amorphous SiO2 slab bearing 4.1 OH per square nanometer of surface, band of the antisymmetric C-H stretch of CH2 bonded to C and N (2 modes per cell) at the reacting site before the step O-H* + O-Hf(NEtMe)3* → (O)2Hf(NEtMe)2* + HNEtMe (earlier: Hf(NEtMe)4 binds at O-H and loses NEtMe as HNEtMe), simulation cell of 1.5 nm² by PBEsol (remark: one small patch, and a learned potential made the glass) => average interatomic distance in the bonds that stretch 1.112 Å
pristine Si(001)(2×1), band of the Si-H stretch of SiH bonded to Ge and two Si (one mode per cell) at the reacting site after the step Si2H6(g) → Si2H5* + H* (at the two atoms of one dimer (bare Si and bare Ge)), simulation cell of 2.4 nm² by r2SCAN+rVV10 (remark: the product may have lower forms) => average interatomic distance in the bonds that stretch 1.493 Å, Cartesian spring constant between the bonded atoms along the internuclear axis 16.1 eV/Å²